Calculated properties

compound, symmetry, functional, remark, result
cubic YbPd(111)/hexagonal Ru(0001) interface, -, r2SCAN+rVV10, -, ideal work of separation (W_sep) 3.34 J/m^2; shortest interatomic distance across the interface 2.72 Å; work function of the film minus that of the substrate -1.28 eV
orthorhombic NiB(010)/trigonal Ba₅Ta₄O₁₅(0001) interface, -, r2SCAN+rVV10, -, shortest interatomic distance across the interface 3.03 Å; interfacial dipole energy 1.14 eV
ordered Ta₀.₂₅Nb₀.₇₅Te₂, P6̄m2, r2SCAN+rVV10, -, cell volume per atom 27.5 Å^3/atom
"orthorhombic AlGaN₂(010) [wurtzite (10-10)]/cubic MgS(100) interface, coincidence cell 2", -, r2SCAN+rVV10, -, ideal work of separation (W_sep) 0.939 J/m^2; shortest interatomic distance across the interface 2.14 Å; interfacial dipole energy 0.455 eV
cubic CaSe(100)/cubic GeTe(100) stack, -, r2SCAN+rVV10 with HSE06 band edges, -, band offset VBM(film) − VBM(substrate) -1.62 eV; band offset CBM(film) − CBM(substrate) 0.949 eV
P63/mmc Ti3SiC2(0001) on P-3m1 La2O3(0001), -, r2SCAN+rVV10 with HSE06 band edges, this method failed a lab check: a barrier's change between two metals on one substrate, n-type Schottky barrier 0.739 eV; p-type Schottky barrier 4.54 eV
tetragonal NbGa₃(001)/monoclinic Ga₂Se₃(010) interface, -, r2SCAN+rVV10, -, shortest interatomic distance across the interface 2.55 Å; interfacial dipole energy -0.132 eV
tetragonal In(110)/monoclinic CoGe(110) interface, -, r2SCAN+rVV10, -, ideal work of separation (W_sep) 2.53 J/m^2; shortest interatomic distance across the interface 2.61 Å; work function of the film minus that of the substrate -0.699 eV